| compound | space group | case | theory | result |
|---|---|---|---|---|
| TiVGe | P4/nmm | (100) surface, 10.6 Å film | DFT (LDA) | electronic DOS in a window of about ±0.2 eV centered on the Fermi energy 0.942 states/eV per atom |
| HfAgGe2 | P4/nmm | - | DFT (r2SCAN) | electronic DOS in a window of about ±0.2 eV centered on the Fermi energy 0.383 states/eV per atom |
| ScVO3 | R-3, rhombohedral | (11-20) surface, 10.3 Å thin film | AM05 | electronic DOS in a window of about ±0.2 eV centered on the Fermi energy 0.486 states/eV per atom; electron spin polarization in an energy window around E_F 99.62 %; highest spin magnetic moment among all atomic sites 2.009 μB |
| Au2GaSn2 | Cmc21 | (010) surface, 19.4 Å film | r²SCAN+SOC | electronic DOS in a window of about ±0.2 eV centered on the Fermi energy 0.274 states/eV per atom |
| Pd2Zn5 | P4/mbm | (100) surface, 13.1 Å film | hybrid DFT (HSE06) | electronic DOS in a window of about ±0.2 eV centered on the Fermi energy 0.306 states/eV per atom |
| V (vanadium metal) | - | (111) slab, ca. 8 Å thick | DFT (LDA) | electronic DOS in a window of about ±0.2 eV centered on the Fermi energy 1.486 states/eV per atom |
| Sc2SnN | R-3m, rhombohedral | (11-20) surface, 9.8 Å thin film | optB88-vdW | electronic DOS in a window of about ±0.2 eV centered on the Fermi energy 0.519 states/eV per atom |
| Zr3GeO | Cmcm, orthorhombic | - | DFT (r2SCAN) | electronic DOS in a window of about ±0.2 eV centered on the Fermi energy 0.351 states/eV per atom |
| Sc2AgGa | P4/mmm | (110) surface, 4.7 Å film | hybrid DFT (HSE06) | electronic DOS in a window of about ±0.2 eV centered on the Fermi energy 0.582 states/eV per atom |
| WPt5Zn4 | P4/mmm, tetragonal | (110) surface, 5.9 Å thin film | DFT-PBEsol | electronic DOS in a window of about ±0.2 eV centered on the Fermi energy 0.456 states/eV per atom |
| Cu2AlTeSe2 | Cmc2_1, orthorhombic | (100) surface, 11.8 Å thin film | vdW-DF2 | electronic DOS in a window of about ±0.2 eV centered on the Fermi energy 0.674 states/eV per atom |
| ordered Hf0.5Zr0.5N | Pmmn, orthorhombic | (001) surface, 16.3 Å thin film | DFT-PBEsol | electronic DOS in a window of about ±0.2 eV centered on the Fermi energy 0.322 states/eV per atom |